When Ga8As7P in F-43m is calculated with DFT-r2SCAN, the bulk modulus K is 74 GPa.

We ran DFT-r2SCAN on perovskite GaO3Sm and found that its bulk modulus K is 194 GPa.

When Nd2PdGe3 in Pmm2 is calculated with DFT-r2SCAN, the bulk modulus K is 89 GPa.

We ran DFT-r2SCAN on Cr4Se8Sn in F-43m, #216 and found that its bulk modulus K is 51 GPa.

We ran DFT-r2SCAN on Hf2N2Ni in P-3m1, #164 and found that its bulk modulus K is 137 GPa.

When InNi2Zr2 in P4/mbm, #127 is calculated with DFT-r2SCAN, the bulk modulus K is 139 GPa.

When STeZn2 in R3m, #160 is calculated with r2SCAN+rVV10, the bulk modulus K is 62 GPa.

When Mn2NiTe4 in Fd-3m, #227 is calculated with DFT-r2SCAN, the bulk modulus K is 52 GPa.

We ran DFT-r2SCAN on Co4FeGa2V in R-3m, #166 and found that its bulk modulus K is 196 GPa.

When BeCdTe2 in Pna21, #33 is calculated with r2SCAN+rVV10, the bulk modulus K is 51 GPa.

When AgGaMg2S4 in I-42m, #121 is calculated with DFT-r2SCAN, the bulk modulus K is 63 GPa.

When Hf4CoGa in P4/nbm is calculated with DFT-r2SCAN, the bulk modulus K is 124 GPa.

We ran r2SCAN+rVV10 on BiSc3Te2 in R-3m, #166 and found that its bulk modulus K is 68 GPa.

We ran r2SCAN+rVV10 on CdClS2Sb in Pnma, #62 and found that its bulk modulus K is 44 GPa.

When Sr4MnTiO8 in Cmmm is calculated with r2SCAN+U, the bulk modulus K is 139 GPa.

We ran DFT-r2SCAN on Hf4KS8 in R-3m, #166 and found that its bulk modulus K is 26 GPa.

We ran DFT-r2SCAN on scheelite-type Mo2NaNdO8 and found that its bulk modulus K is 78 GPa.

When Pd2Sn4Sr in Cmcm, #63 is calculated with r2SCAN+rVV10, the bulk modulus K is 73 GPa.

We ran DFT-r2SCAN on Ir3Mg13 in R-3c, #167 and found that its bulk modulus K is 65 GPa.

When Ni2O5Sr3 in Immm, #71 is calculated with DFT-r2SCAN, the bulk modulus K is 123 GPa.

We ran DFT-r2SCAN on Ho2Rh3Sn5 in Cmc21, #36 and found that its bulk modulus K is 112 GPa.

We ran r2SCAN+rVV10 on Bi2MgTe4 in R-3m, #166 and found that its bulk modulus K is 32 GPa.

When CdMn7O12 in Im-3 is calculated with DFT-r2SCAN, the bulk modulus K is 216 GPa.

When O18Ti11 in P1, #1 is calculated with DFT-r2SCAN, the bulk modulus K is 206 GPa.